DFT results

Al_4 cluster adsorbed on Ag(111), unreacted adsorbed state | r²SCAN+rVV10 (remark: this method missed its lab check) | energy of the heaped or upright form less the flat-lying form 0.61 eV
WCoB (space group Pnma), r2SCAN structure, axes b < a < c | r²SCAN with spin–orbit coupling | G/A (ballistic) across (111) 0.207 ×10¹⁵ S/m²
amorphous Si₃N₄ film surface with NH₂ and NH site densities of 4.3 and 4.3 nm⁻², respectively, reaction CH3O3S* + H2O → MeSO3H + OH* at a full inhibitor layer of methanesulfonic acid (bound by MeSO3H + NH2* → CH3SO3* + NH3; 3.4 per nm²), 1.16 nm² periodic slab, gas held at 10 Pa | transition-state theory on HSE06-D3(BJ)//r²SCAN+rVV10 (remark: r2SCAN+rVV10 missed its lab check on layers' densities and losses; its edge-sharing tetrahedra may be unusually reactive; one patch of a glass that a learned potential made; the slab has a lower form) | Arrhenius activation energy E_a with the adsorbed state as initial state, T = 250 °C 1.73 eV | log10 of the rate constant from the adsorbed state in s⁻¹ at 250 °C -5.0 | log k_b (base 10, backward reaction, s⁻¹) at 250 °C -3.6 | Arrhenius activation energy for desorption of the gaseous product at 250 °C 1.22 eV | base-10 logarithm of the product desorption rate constant in s⁻¹ at 250 °C 6.4 | log10 of the fraction of impinging molecules that react at 250 °C -16.2
InGaZnO4 (space group P2/m), interstitial F next to interstitial H, Ga and Zn ordered in rows, charge +1, spin 1/2, about C1 symmetry, nucleus: Ga with 4 O at 1.81 to 1.86 Å, 2.6 Å from the atom with the most spin | DD-PBE0 on HSE06 geometries (remark: a lower, rearranged state exists; the isotropic part lacks core polarization) | gallium-69 contact hyperfine constant -48.1 MHz | axial hyperfine coupling constant b of ⁶⁹Ga (with A∥ = a + 2b) -0.85 MHz
first intermediate in the aqueous oxidation of the Ge-Ge bond of GeF3-GeH3 (a cluster model of germanium) by peracetic acid, 3 further explicit waters, etchant at 1 mol/L, multistep oxidation; at this point: with the bond broken and nothing in its place | B3LYP-D4/C-PCM | d(Ge–Ge) for the bond to the leaving group 6.822 angstrom
gas-phase ion-pair dissociation e⁻ + InCl₂I → InCl₂⁺ + I⁻ + e⁻ | ωB97M-V//ωB97X-D3(BJ) (remark: not checked against measurements) | thermochemical threshold at 0 K 7.73 eV
B1 MgO, Nᵢ, -1 charge state, excluding phonon scattering by free carriers | HSE06 (partly with r²SCAN force constants) + T-matrix and Boltzmann transport (remark: the same calculation in r2SCAN missed its lab check on dopants that give free carriers; the defect's scattering is probably a little low) | lattice contribution to the thermal conductivity at 300 K with 1 × 10¹⁷ defects per cm³ 54.8 W/(m·K) | lattice thermal conductivity at 300 K for a defect concentration of 1 × 10¹⁸ cm⁻³ 54.6 W/(m·K) | phonon contribution to the thermal conductivity at 300 K with 1 × 10¹⁹ defects per cm³ 52.4 W/(m·K) | phonon thermal conductivity at 300 K and a defect density of 1 × 10²⁰ cm⁻³ 39.9 W/(m·K) | κ_L at 300 K with 1 × 10²¹ defects/cm³ 18.1 W/(m·K)
amorphous indium gallium zinc oxide with an atomic ratio of In:Ga:Zn = 1:3:6, Ga atom (with a share of the trapped electrons; neighbours O at 1.82, 1.88 and 1.93 Å; nearest metal Ga at 2.35 Å; 4.18 Å from the defect) at interstitial H (charge -1; as a hydroxyl; nearest metals Zn at 2.3 Å, Zn at 2.4 Å, Ga at 2.4 Å, Zn at 2.7 Å and Zn at 2.9 Å) | r²SCAN ΔSCF (remark: not checked against measurements; a learned potential made the glass; metals trap two of the electrons, and in HSE06 such forms are almost never as stable as charge +1; without the cell's charged background, about 0.2 eV higher per unit of positive charge) | XPS chemical shift ΔE_b of the Ga 2p level relative to its mean in the defect-free film -0.47 eV
an intermediate of the gas-phase ligand exchange NbCl5 + Al(N(CH3)2)3 → Nb(N(CH3)2)Cl4 + Al(N(CH3)2)2Cl, singlet, with both the old and the new bonds | ωB97X-D3(BJ) | S − S(separated reactants) at 298 K and 1 bar -195.1 J/(mol K) | Hirshfeld fragment charge (first reactant) 0.08 e
an isolated pair of neutral Cr and Re atoms, lowest electronic state found, relative to the separate atoms | scalar-relativistic r²SCAN (remark: not checked against measurements) | pair potential V(r) at r = 0.3 Å 9955.8 eV | pair potential V(r) at r = 0.35 Å 6627.2 eV | pair potential V(r) at r = 0.4 Å 4503.3 eV | pair potential V(r) at r = 0.45 Å 3137.6 eV | pair potential V(r) at r = 0.5 Å 2247.2 eV | pair potential V(r) at r = 0.6 Å 1219.3 eV
amorphous In₂O₃, O atom (bonded to 3 In; 2.83 Å from the defect) at an O vacancy holding one H (charge -1; as H on metal; the missing O was bonded to 3 In; nearest metals In at 2.1 Å, In at 2.4 Å, In at 2.5 Å, In at 3.2 Å and In at 3.6 Å) | LAK on r²SCAN geometries (remark: such values missed their lab check; a learned potential made the glass; it may ionize in a larger cell; metals trap two of the electrons, and in HSE06 such forms are almost never as stable as charge +1; includes a lasting rearrangement of the glass) | ¹⁷O quadrupolar coupling constant C_Q 3.77 MHz
the reaction AlF2* → AlF* + F* on Al/Ni-terminated NiAl(110) | rev-vdW-DF2 | d_TS(Al-F), breaking bond 2.85 angstrom | transition-state imaginary-mode wavenumber with immobile slab atoms, sign dropped 40 cm^-1 | net Bader charge of the adsorbate at the transition state -0.14 e | ZPE correction to the forward barrier -0.02 eV
amorphous SiO2 with 4.1 OH per nm², reaction O-[C4H12NSi]* + Mo(NtBu)2(NMe2)2 → O-Mo(NtBu)2(NMe2)* + [C4H12NSi]NMe2 (Mo(NtBu)2(NMe2)2 = bis(tert-butylimido)bis(dimethylamido)molybdenum) at a full inhibitor layer of bis(dimethylamino)dimethylsilane (bound by SiMe2(NMe2)2 + H* → SiC4H12N* + C2H7N; 2.1 per nm²), 1.45 nm² cell, gas at 10 Pa | transition-state theory on HSE06-D3(BJ)//r²SCAN+rVV10 (remark: not checked against measurements; from a constrained structure, not a true saddle; one patch of a glass that a learned potential made; the slab has a lower form; with estimated vibrations) | log10 of net reaction events per site per second at 150 °C, disregarding competing reactions -25.9 | log10 of net reaction events per site per second at 250 °C, disregarding competing reactions -22.5 | log10 of net reaction events per site per second at 350 °C, disregarding competing reactions -20.1
surface reaction CH₃CH₂CHC(ads) → CH₃CHCHC(ads) + H(ads) on C49-TiSi₂(021) with Si termination (lattice parameters a < c < b) | rev-vdW-DF2 (remark: not checked against measurements) | ΔE of reaction with adsorbates at infinite separation -0.22 eV
phosphosilicate glass (P/Si molar ratio 0.125, simulated as Si₃₂P₄O₇₄), reaction P-O + H2 → P-H + H-O of one molecule with one P-O bond, one scissile bond (1.55 Å, chosen for a low TS), attacked P center bound to 4 O, leaving-group O to 1 P and 1 Si at 147° to the scissile bond | r²SCAN+rVV10 (remark: barely checked against measurements; the glass is a bond-switching model; probably about 0.2 eV too low, to judge by coupled cluster on molecules; the highest of 2 saddles; the H passes by way of another atom; a higher saddle may lie on the way) | E(TS) − E(free molecule) − E(empty glass) 2.05 eV | energy barrier relative to the most stable pre-reaction complex at the bond 2.08 eV
breakdown of Al(CH₃)F already adsorbed on Al/Ir-terminated IrAl(110) into AlF* and CH₃* | rev-vdW-DF2 (remark: this method missed its lab check) | activation energy from the adsorbed reactant 0.81 eV
a free-standing (11-20) film of 3 cation layers cut from α (corundum, R-3c) Al2O3, indexed on a 4.8 × 4.8 × 13.0 Å cell, bare | one-shot HSE06 on r²SCAN+rVV10 orbitals and geometries (remark: not checked against measurements; it may have no barrier to the lower form; only metastable) | specific surface energy (mean of both faces) 2.09 J/m^2 | energy relative to the bulk α (corundum, R-3c) phase 774.0 meV per cation
Y,Ta-codoped polar orthorhombic HfO₂ (Pca2₁) with 6.25% Y and 6.25% Ta on the cation sites, zero external stress, single Hf₂₈Y₂Ta₂O₆₄ SQS cell, concerted ferroelectric switching by O migration across the cation layers via Pbcm | r²SCAN+rVV10 | mean anion travel with respect to the cation sublattice 0.693 angstrom | mean effective charge of an anion over its switching displacement -2.04 e
amorphous In-Ga-Zn oxide (In:Ga:Zn = 5:1:3), O atom (bonded to 1 In and 2 Zn; to 2 In and 2 Zn without the defect; 3.71 Å from the defect) at interstitial H (charge +1; as a hydroxyl; nearest metals Zn at 2.3 Å, Zn at 2.6 Å, In at 2.6 Å, In at 2.6 Å and Ga at 2.8 Å) | DFT (r2SCAN) (remark: not checked against measurements; a learned potential made the glass; without the cell's charged background, about 0.2 eV higher per unit of positive charge; with the core hole its sign may differ) | initial-state oxygen 1s core-electron binding energy minus its mean value in the film without defects 0.04 eV | initial-state oxygen 1s core-electron binding energy minus that of the same atom without the defect -0.18 eV
amorphous In-Ga-Zn oxide (In:Ga:Zn = 2:1:1), Zn atom (neighbours O at 1.87, 1.88 and 1.99 Å; nearest metal Ga at 2.98 Å; 1.96 Å from the defect) at an O vacancy (charge +1; the missing O was bonded to 1 Ga and 2 Zn; nearest metals Ga at 1.8 Å, Zn at 2.0 Å, Zn at 2.8 Å, Zn at 3.0 Å and Zn at 3.3 Å) | DFT (r2SCAN) (remark: not checked against measurements; a learned potential made the glass; the isotropic part lacks core polarization; this form is never the stable one in HSE06) | isotropic value of the ⁶⁷Zn hyperfine A tensor 19.5 MHz | principal ⁶⁷Zn hyperfine coupling constant of smallest magnitude 10.2 MHz | intermediate-magnitude principal value of the ⁶⁷Zn hyperfine tensor 17.1 MHz | largest-magnitude principal value of the ⁶⁷Zn hyperfine tensor 31.2 MHz
Si-I, Siᵢ–Sn_Si center, total spin moment of 0 μB in the +2 charge state and 1 μB in the +1 charge state | DD-r²SCAN (remark: one charge is never the lowest (negative U)) | generalized coordinate change ΔQ, charge states +2/+1 2.67 amu^½ Å | ΔR_max between charge states +2 and +1 0.44 angstrom
two-atom system of uncharged Co and Re in free space, lowest-lying state found, unrestricted orbitals | scalar-relativistic CCSD(T) (remark: unlike r2SCAN's) | net number of unpaired spins at a separation of 1.5 Å 2 | net number of unpaired spins at a separation of 1.8 Å 6
Ag replacing Ni at the (110) twin boundary in NiSi with the MnP structure, area per solute atom of 0.68 nm² | RPBE (remark: not checked against measurements) | minimum segregation energy over all sites, relative to a substitutional site in bulk NiSi (negative if bound) -0.37 eV
(2×1) Si₀.₅Ge₀.₅(100) with one fluorine atom chemisorbed on each atom of the surface dimers, etch step (*Si)2SiF2 + HF(g) → (*Si)SiF3 + *SiH (HF breaking the Si-Si back bond; once the site has reacted with 1 F2), reactant geometry at Si: r(Si–F) = 1.59, 1.59 Å and r(Si–Si) = 2.33, 2.34 Å, scissile bond 2.34 Å, A_cell = 1.22 nm² | r²SCAN+rVV10 (remark: its k-points omit Γ, so the gap may be too wide; one random arrangement of the alloy) | position of the slab's highest filled level prior to reaction, with the vacuum level set to zero -7.05 eV | E_LUMO (slab, before reaction, vs. vacuum) -5.56 eV
alpha-GaN, Hᵢ–Fe_Ga center, charge +1, spin 5/2, about C3v symmetry, nucleus: N with 1 H at 1.01 Å and 3 Ga at 1.95 Å, 3.06 Å from the atom with the most spin | hybrid DFT (HSE06) | ¹⁴N principal hyperfine coupling constant (smallest in magnitude) -0.21 MHz | nitrogen-14 hyperfine interaction tensor eigenvalue with the middle absolute value -0.21 MHz | principal ¹⁴N hyperfine coupling constant of largest magnitude 1.15 MHz | core-polarization contribution to the ¹⁴N isotropic hyperfine coupling constant -0.31 MHz
TiO₂ anatase, film orientation: (112), biaxial strain: +1%, space group: C2/c, axes: ideal anatase cell with a ≤ b | DFT (PBEsol) (remark: the same calculation in PBEsol on the r2SCAN+rVV10 structure missed its lab check) | clamped-ion permittivity ε_∞,a 6.86 | b-axis optical permittivity 6.86 | high-frequency dielectric constant along c 6.30
clean Mo(110), reaction [C6H5N]H* + ZnEt2 → [C6H5N]ZnEt* + C2H6 (ZnEt2 = diethylzinc) at a full inhibitor layer of aniline (bound by aniline → C6H6N* + ½ H2; 2.6 per nm²), simulation cell cross-section 1.54 nm² | r²SCAN+rVV10 | H–C distance of the forming or breaking bond in the activated complex 1.51 angstrom | Zn–N distance of the forming or breaking bond in the activated complex 2.12 angstrom | N–H distance of the forming or breaking bond in the activated complex 1.32 angstrom | Zn–C distance of the forming or breaking bond in the activated complex 2.18 angstrom
NH₂/NH₃-terminated AlN(0001) (3:1, one adsorbate on each top Al atom), Mo atom (bonded to 2 O and 2 Cl, and to N of the surface) of intact adsorbed MoO2Cl2, surface coverage 1.00 nm⁻² | r²SCAN+rVV10 (remark: the slab has an unscreened polarization field) | molybdenum–oxygen bond length 1.69 angstrom | distance from Mo to its nearest bonded Cl neighbour 2.29 angstrom | max. Mo-Cl bond distance 2.35 angstrom | Mo–N(surf) bond length 2.39 angstrom | perpendicular height above the outermost heavy atom of the adsorbate-free substrate 2.5 angstrom
amorphous HfO2 with 6.7 OH per nm², S atom (in ClOS; bonded to O and Cl, and to O of the surface; accepting an H bond from O) of reacted SOCl2 (split into ClO2S (with O from the slab, on Hf) and Cl (on Hf)), coverage 0.84 per nm² | r²SCAN ΔSCF on r²SCAN+rVV10 geometries (remark: not checked against measurements; one small patch, and a learned potential made the glass; other products may be lower; less sure, as electrons probably drifted into a level that the hole pulls down) | S 2p3/2 core-level shift relative to S bonded to O and 2 Cl in gas-phase SOCl₂ -2.94 eV | final-state (screening) part of the S 2p3/2 shift (relative to S bonded to O and 2 Cl in gaseous SOCl2) -1.41 eV
bimolecular gas-phase exchange MoOF₄ + AlCl₃ → MoOClF₃ + AlCl₂F | PBE0-D3(BJ)//ωB97X-D3(BJ) (remark: not checked against measurements) | ΔH_rxn at 298 K -4.8 kJ mol⁻¹
interstitial O in amorphous Ga2O3, at a site where it rests at charge 0 as a peroxide ion, with O bonded to Ga at 1.97 Å, Ga at 1.98 Å, and O bonded to Ga at 1.94 Å, Ga at 1.95 Å | DFT (r2SCAN) (remark: a learned potential made the glass; not checked against measurements, and a related check on crystals missed; one site in one model) | ε(0/-2) − E_v 1.01 eV
hydrogenated amorphous silicon carbonitride (SiCN:H) with 39% H (modelled as Si36N22C28H54), reaction Si-H + H2S → Si-SH + H2 of one molecule with one Si-H bond, at one 1.5 Å bond picked for a low product, with the attacked Si bonded to 1 H, 1 N and 2 C, and the leaving H to 1 Si | PBE0-D3(BJ) on r²SCAN+rVV10 geometries (remark: not checked against measurements; the glass is a bond-switching model) | initial-state energy (molecule next to the bond) referenced to the free gas and the bare glass -0.47 eV